Computed values

[r2SCAN+rVV10] (01-18) C2 Hf1 Nb2 surface (R-3m): γ_surf = 2.72 J m⁻²
[DFT-r2SCAN] Zr3Ga2 (P4/mbm), (110) surface: γ_surf = 2.03 J m⁻²
[DFT-r2SCAN] TiBi2 (I4/mcm), (312) surface: γ_surf = 0.69 J m⁻²
[r2SCAN+rVV10] (2 1 0) antiperovskite Sr3SnO surface (Pm-3m): γ_surf = 1.01 J m⁻²
[DFT-r2SCAN] (5 1 1) Ga1 Mo4 S4 Se4 surface (F-43m): γ_surf = 0.58 J m⁻²
[r2SCAN+rVV10] (0 2 1) Te5 Ti1 surface (Cmcm): γ_surf = 0.24 J m⁻²
[r2SCAN+rVV10] Ca35NbN12Te18 (P1), (110) surface: γ_surf = 0.72 J m⁻²
[DFT-r2SCAN] (0 1 0) Ga1 Ni9 Y2 surface (Cmmm): γ_surf = 1.93 J m⁻²
[DFT-r2SCAN] (10-12) Cu4 In1 Mn1 surface (P63mc): γ_surf = 1.55 J m⁻²
[r2SCAN+U+rVV10] (1 1 -1) As3 La1 Ni4 O12 surface (P1): γ_surf = 1.01 J m⁻²
[DFT-r2SCAN] (0001) ordered Hf0.25Ti0.75 surface (P63/mmc): γ_surf = 2.11 J m⁻²
[DFT-r2SCAN] (20-21) B4 Ce2 Ir3 Ru3 surface (P6/mmm): γ_surf = 2.41 J m⁻²